{"compound": "initially adsorbate-free p(2×2) asymmetric-dimer Si(100) slab with Cl added at an areal density of 10.2 nm⁻²", "system": "one impact of a neutral 50 eV Ar atom, incident along the normal, aimed at a point 0.1 Å from the middle of the widest gap between the top atoms, trajectory axis 0.29 Å from Cl sitting 1.1 Å below the top and 0.60 Å from Si sitting 3.0 Å below the top, slab temperature 0 K", "method": "r2SCAN molecular dynamics", "remark": "the slab is thin for this impact; one trajectory, not a mean", "max. Ar depth relative to the highest host atom (positive below, negative above) [angstrom]": 0.48}
{"compound": "p(2×2) asymmetric-dimer model of clean Ge(100)", "system": "one impact of a neutral 25 eV Ar atom, launched straight down at a 0 K slab, toward a spot 0.1 Å from the highest Ge atom, on a line 0.10 Å from a top Ge and 1.87 Å from another Ge 1.6 Å below the top", "method": "r2SCAN molecular dynamics", "remark": "the slab is thin for this impact; one trajectory, not a mean", "max. Ar depth relative to the highest host atom (positive below, negative above) [angstrom]": -1.26}
{"compound": "bare Mo(110)", "system": "one impact of a neutral 50 eV Ar atom, incident at 55° from the normal, on a line that passes 1.26 Å from Mo at the top and 1.00 Å from Mo at the top, slab at 0 K", "method": "r2SCAN molecular dynamics", "remark": "one trajectory, not a mean", "max. Ar depth relative to the highest host atom (positive below, negative above) [angstrom]": -1.10, "r_min(projectile–Mo) over the trajectory [angstrom]": 1.53, "maximum Mo recoil energy in the slab [eV]": 11.56}
{"compound": "(2×1)-reconstructed Si0.5Ge0.5(100) surface with every dimer atom capped by a single Cl", "system": "one impact of a neutral 50 eV Ar atom, normal incidence, impact parameter 1.58 Å to Cl (1.9 Å above the top) and 1.82 Å to Si (2.5 Å below the top), slab at 0 K", "method": "r2SCAN molecular dynamics", "remark": "the slab is thin for this impact; one trajectory, not a mean", "max. Ar depth relative to the highest host atom (positive below, negative above) [angstrom]": 5.55}